| Formula | Symmetry | Case | Method | Remark | Result |
|---|---|---|---|---|---|
| monoclinic Ge1 Sr1 | P2_1/m | - | r2SCAN | - | unit-cell parameter a 4.830 Å; unit-cell parameter b 4.185 Å; c-axis lattice parameter 6.186 Å; calculated density 4.623 g cm⁻³; mean nearest-neighbour (NN) spacing 2.959 Å; average bond length from Sr to its 15 closest atoms 3.702 Å |
| trigonal Fe1 S6 Sc5 | P-31m | - | HSE06 | not the ground state | average volume per atom 17.5 Å^3/atom |
| hexagonal Al3 Ca3 Cu1 Sn2 | P-62m | - | r2SCAN | - | phonon contribution to the basal-plane electrical resistivity at room temperature 35.99 μΩ cm; phonon-induced electrical resistivity in the c direction at room temperature 34.14 μΩ cm; electron-phonon coupling strength λ 0.297; average distance an electron travels between collisions at room temperature 10.63 nm |
| CsLi2SbBr6 | R-3 | - | PBEsol | - | directionally averaged hole effective mass (harmonic mean) 2.474 mₑ; arithmetic mean of the Voigt and Reuss shear moduli 6.32 GPa; modulus of elasticity (Hill average) 16.25 GPa; elastic tensor component C11 26.51 GPa; elastic tensor component C12 8.51 GPa |
| trigonal ordered ZnSe0.125Te0.875 | P3m1 | -1% biaxial strain in the (10-10) plane | r2SCAN | - | calculated bandgap 1.19 eV |
| tetragonal Al3 Mo1 Ni2 | P4/mmm | - | r2SCAN | - | c-axis resistivity scaling figure of merit (ρ0λ) 14.29 10⁻¹⁶ Ω m² |
| tetragonal Al2 In1 P2 Sb1 | I-4m2 | - | PBEsol | - | directionally averaged hole effective mass (harmonic mean) 0.207 mₑ; arithmetic mean of the Voigt and Reuss shear moduli 34.99 GPa; modulus of elasticity (Hill average) 89.47 GPa; elastic tensor component C11 122.2 GPa; elastic tensor component C12 28.77 GPa |
| tetragonal Ag1 F4 La1 | P4/mmm | - | PBEsol | - | K0 75 GPa |
| hexagonal Al1 B1 Cr2 | P6_3/mmc | - | r2SCAN | without LO-TO splitting | highest Γ-point phonon frequency 720 cm^-1 |
| Na2HOCl | P21/m | - | PBEsol | - | electron effective mass m* 0.42 mₑ |
| tetragonal Cd1 Li2 Se4 Si1 | I-4 | - | r2SCAN+D3(BJ) | - | directionally averaged hole effective mass (harmonic mean) 1.045 mₑ |
| hexagonal Ag1 Ca2 P2 Pd1 | P-6m2 | - | PBEsol | without LO-TO splitting | highest Γ-point phonon frequency 321 cm^-1 |
| CsO4I | I41/amd | - | SevenNet-0+D3(BJ) (machine-learned potential) | - | formation energy -0.88 eV per atom |
| trigonal Cl1 H2 I3 Lu2 | P3m1 | - | rVV10 | - | frequency of the lowest Γ-point optical mode (negative values denote imaginary frequencies) 15.57 cm^-1 |
| rhombohedral Cd1 Mg3 S3 Se1 | R3m | - | r2SCAN+rVV10 | - | directionally averaged hole effective mass (harmonic mean) 0.575 mₑ |
| trigonal ordered CdS0.5Te0.5 | P3m1 | - | LDA | - | average volume per atom 28.3 Å^3/atom |